DFT results

r2SCAN+rVV10 predicts that F-43m BN(100) on Fm-3m ScN(100) has a work of separation (WoS) of 2.28 J/m^2, a shortest interatomic distance across the interface of 1.48 Å and an interface dipole barrier of 1.39 eV. r2SCAN predicts that TlLaF4 (space group P4/mmm) has a formation enthalpy of -3.59 eV/atom. r2SCAN predicts that TaSn (space group P213, No. 198) has a magnetic moment per atom of 0.00 μ_B/atom. r2SCAN+rVV10 predicts that the Fm-3m Cu(111)/P63/mmc InSe(0001) interface (remark: this method failed a lab check: work of separation) has a work of separation (WoS) of 0.797 J/m^2. r2SCAN+rVV10 with HSE06 band edges gives F-43m CdSe(110) covered by Ia-3 Y2O3(110) a ΔEv (film relative to the substrate) of -1.21 eV and a ΔEc (film relative to the substrate) of 3.07 eV. r2SCAN+rVV10 with HSE06 band edges predicts that R-3m RbHoO2(0001) covered by I41/a NbO2(100) (remark: 4f levels left out) has a ΔEv (film relative to the substrate) of -0.311 eV and a ΔEc (film relative to the substrate) of -3.86 eV. r2SCAN predicts that an AgMo gate electrode on amorphous HfSiO4 (remark: a learned potential made the glass) has a vacuum WF of the gate electrode with the dielectric removed of 3.97 eV and an unrelaxed work of separation of 0.422 J/m^2. HSE06 + spin-orbit coupling predicts that the ZnxMg1−xSe (x = 0.75)–Ge heterointerface, coherently strained to (110)-oriented Ge (remark: this method failed a lab check: barrier for electrons) has a ΔEc (second layer relative to the first layer) of -0.119 eV.